| Compound | Case | Theory | Remark | Ga-69 isotropic HFCC [MHz] | Principal value of A(⁶⁹Ga) with the smallest magnitude [MHz] | Intermediate-magnitude principal value of the ⁶⁹Ga hyperfine tensor [MHz] | Principal ⁶⁹Ga hyperfine coupling constant of largest magnitude [MHz] |
|---|---|---|---|---|---|---|---|
| a-GaZnO (Ga:Zn = 5:1) | Ga atom (neighbours O at 1.89, 1.90 and 1.99 Å; nearest metal Ga at 2.97 Å; 1.96 Å from the defect) with the most spin in its sphere at an O vacancy holding one H (charge 0; as H on metal; the missing O was bonded to 2 Ga and 1 Zn; nearest metals Ga at 1.9 Å, Ga at 2.0 Å, Zn at 2.3 Å, Ga at 3.2 Å and Ga at 3.3 Å) | LAK on r²SCAN geometries | not checked against measurements; a learned potential made the glass; it may ionize in a larger cell; the isotropic part lacks core polarization; this form is never the stable one in HSE06 | 5034 | 4947 | 4949 | 5208 |
| amorphous Ga2O3 | Ga atom (neighbours O at 1.86, 1.88, 1.91, 1.99 and 2.06 Å; nearest metal Ga at 2.95 Å; 4.65 Å from the defect) at an O vacancy (charge +1; the missing O was bonded to 3 Ga; nearest metals Ga at 1.7 Å, Ga at 2.0 Å, Ga at 2.3 Å, Ga at 3.3 Å and Ga at 3.3 Å) | r2SCAN meta-GGA | not checked against measurements; a learned potential made the glass; this method's Ga and In couplings were 30 to 70% too small in two measured radicals; the isotropic part lacks core polarization; this form is never the stable one in HSE06 | 67.1 | 64.7 | 65.0 | 71.7 |
| amorphous InGaZnO4 (cooled at 3 K/ps) | Ga atom (neighbours O at 1.83, 1.86 and 1.86 Å; nearest metal Zn at 2.88 Å; 1.87 Å from the defect) with the most spin in its sphere at an O vacancy (charge +1; the missing O was bonded to 1 In, 1 Ga and 2 Zn; nearest metals Ga at 1.9 Å, Zn at 2.0 Å, Zn at 2.3 Å, In at 2.5 Å and Zn at 3.0 Å) | LAK on r²SCAN geometries | not checked against measurements; a learned potential made the glass; the isotropic part lacks core polarization; this form is never the stable one in HSE06 | 1379 | 1320 | 1322 | 1496 |
| a-GaZnO (Ga:Zn = 1:1) | Ga atom (neighbours O at 1.84, 1.84, 1.85 and 1.95 Å; H at 1.96 Å; nearest metal Zn at 2.84 Å; 1.96 Å from the defect) at an O vacancy holding one H (charge 0; as H on metal; the missing O was bonded to 1 Ga and 2 Zn; nearest metals Ga at 1.6 Å, Zn at 1.7 Å, Zn at 2.3 Å, Ga at 3.2 Å and Ga at 3.4 Å) | r2SCAN meta-GGA | not checked against measurements; a learned potential made the glass; this method's Ga and In couplings were 30 to 70% too small in two measured radicals; the isotropic part lacks core polarization; this form is never the stable one in HSE06 | -20.8 | -16.4 | -22.6 | -23.5 |